We ran ωB97M-V/SMD//B3LYP-D4 on the second intermediate in the aqueous cleavage of the Zr-O bond of ZrF3-OZr(OH)3 (a cluster model of ZrO2) by HF with H3O⁺ (3 further explicit waters, etchant at 1 mol/L, its parts already together, a path on which the metal first binds the new group; at this point: with the bond whole and a new group other than water on the metal) and found that its Zr-O Wiberg bond order (bond to the leaving group) is 0.24, its intrinsic atomic orbital charge on the central Zr is 1.93 e and its intrinsic atomic orbital charge on the leaving O is -0.68 e.
We ran rev-vdW-DF2 on the fragmentation of surface-bound CH2NC into CH2 and CN adsorbates on NiSi(010) (Ni and Si in the terminating layer, unit cell edges b < a < c) (remark: not checked against measurements) and found that its reaction energy (each species adsorbed separately) is -0.43 eV.
When N vacancy close to the GaN(0001)/Al2O3 interface (3.5 Å into the GaN from interface 2, the N face, (000-1), of GaN against Al2O3, at a site bonded to 4 Ga) is calculated with HSE06 (remark: one site in one model; this method missed its lab check), the isotropic Ga-69 hyperfine coupling of the atom with the most spin (charge state +2) is 129.9 MHz.
When interstitial O near the interface of amorphous SiO2 on amorphous InGaZnO4 (1.1 Å into the amorphous InGaZnO4 from interface 2, bonded to 3 In at charge +2, bonded to 1 Ga + 2 Zn at charge -2) is calculated with HISS (remark: one site in one model; shallow levels aren't counted; the defect moves or rebonds away from this site), the stable charge with the Fermi level at the VBM of amorphous InGaZnO4 is 2 e and the stable charge with the Fermi level at the CBM of amorphous InGaZnO4 is -2 e.
We ran r2SCAN on a Li self-interstitial (Li_i) in Al3Li [No. 221] (remark: not checked against measurements) and found that its migration volume is 1.7 Å³, its Vineyard attempt frequency is 18 THz and its magnitude of the saddle's imaginary frequency is 3.5 THz.
We ran RPBE//rev-vdW-DF2 on 1,3-cyclohexadiene adsorbed on Ru(10-15) (1.35 nm² cell, chd: 1,3-cyclohexadiene) (remark: not checked against measurements; a forced packing, past saturation) and found that its mean adsorption energy per adsorbate (negative if bound) (3.7 per nm²) is 0.10 eV.
We ran a collision-limit estimate on ωB97M-V//PBE0-D3(BJ) on the gas-phase reaction InMe2I → InMe2 + I (remark: not checked against measurements) and found that its log10 of an upper bound on the high-pressure rate constant in s⁻¹ (200 °C) is -16.4, its log10 of an upper bound on the high-pressure rate constant in s⁻¹ (300 °C) is -10.6 and its log10 of an upper bound on the high-pressure rate constant in s⁻¹ (400 °C) is -6.6.
When the 13 O atoms (those within 4 Å of the defect) at an O vacancy holding one H (charge +1; as H on metal; the missing O was bonded to 2 In, 1 Ga and 1 Zn; nearest metals Ga at 2.0 Å, In at 2.0 Å, In at 2.5 Å, Zn at 2.8 Å and Zn at 3.5 Å) in amorphous InGaZnO4 of low density (4.75 g/cm³) is calculated with r2SCAN (remark: not checked against measurements; a learned potential made the glass; without the cell's charged background, about 0.2 eV higher per unit of positive charge), the mean initial-state O 1s binding-energy shift (relative to the same atoms without the defect) is 0.20 eV.
When the gas-phase reaction Cu(OAc) → Cu + OAc is calculated with a collision-limit estimate on PBE0-D3(BJ) (remark: not checked against measurements), the log10 of an upper bound on the high-pressure rate constant in s⁻¹ (200 °C) is -17.9, the log10 of an upper bound on the high-pressure rate constant in s⁻¹ (300 °C) is -11.9 and the log10 of an upper bound on the high-pressure rate constant in s⁻¹ (400 °C) is -7.7.
When the perovskite polymorph of NaNbO3 (stress-free, space group R3c, pseudocubic axes a ≤ b ≤ c) is calculated with LDA (remark: not checked against measurements; functionals give different space groups; the cell is polar, so this may be a frozen ferroelectric's response), the ionic polarization from formal charges is 35.2 μC/cm².
We ran LDA on Sc-doped wurtzite AlN (16.7% of cations replaced), dopants in full columns along [0001] (stress-free, Al40Sc8N48 cell) (remark: the same calculation in r2SCAN+rVV10 missed its lab check) and found that its electromechanical coupling kt² is 14.2 %.
We ran HSE06 on an O vacancy in a stack of monoclinic HfO2(010) sandwiched between TiN(001) electrodes (4.4 Å from the electrode's outer plane at interface 2, in the monoclinic HfO2, at a site bonded to 4 Hf, 9.4×10¹³ per cm²) (remark: one site in one model; not checked against measurements) and found that its formation energy at the electrode's Fermi level (against O2 molecules) is 6.01 eV, its scavenging energy to move this site's O into the electrode (negative if favourable) (on an inner site of the electrode's N, which is pushed towards the interface or into it) is 6.37 eV, its scavenging energy to move this site's O into the electrode (negative if favourable) (in a vacancy of N that the electrode already has) is 2.00 eV and its energy to move this site's O to the nearer interface (negative if favourable) is 0.21 eV.
When an O vacancy (charge +1; the missing O was bonded to 1 Ga and 3 Zn; nearest metals Ga at 2.0 Å, Zn at 2.1 Å, Zn at 2.3 Å, Zn at 2.4 Å and Zn at 3.5 Å) in amorphous Ga-Zn oxide (Ga:Zn = 1:2) is calculated with r2SCAN (remark: not checked against measurements; a learned potential made the glass; this form is never the stable one in HSE06), the standard deviation of the whole ESR pattern from In, Ga and H hyperfine splittings is 60.5 mT, the standard deviation of the whole ESR pattern from In, Ga and H hyperfine splittings (without the nucleus that adds most) is 1.1 mT and the participation ratio of the spin (as a share of a cell of about 160 atoms) is 0.063.
We ran ωB97M-V with measured sublimation enthalpies and rev-vdW-DF2's formation energy of the solid on the reaction Ti(N(CH3)2)3Cp(g) + 3 AlH3(N(CH3)3)(g) → Al3Ti(s) + 3 N(CH3)3(g) + 3 CH3NCH2(g) + 3/2 C2H4(g) + 3/2 H2(g) + 2 CH4(g) (remark: this method missed its lab check) and found that its reaction enthalpy at 298 K is 1.51 eV.
When t-phase HfO2 (P42/nmc) with 12.5% Dy (cation-site basis) and 3.12% compensating O vacancies (O-site basis) (stress-free, one quasi-random Hf28Dy4O62 cell) is calculated with HSE06 (remark: the same calculation in r2SCAN+rVV10 missed its lab check; the tetragonal cell is distorted, and is tetragonal only on average; the cell is held, and may deform if free), the mean static permittivity (at fixed strain) is 37.1, the lowest principal static permittivity (at fixed strain) is 28.0, the middle principal static permittivity (at fixed strain) is 29.8 and the highest principal static permittivity (at fixed strain) is 53.6.
We ran HSE06 on nitrogen-doped penta-PdS2 monolayer, nitrogen on the sulfur site, free-standing (remark: a hybrid suits the metal reservoir poorly; not checked against measurements) and found that its formation energy when neutral (from N2 gas and α-S) is 2.38 eV.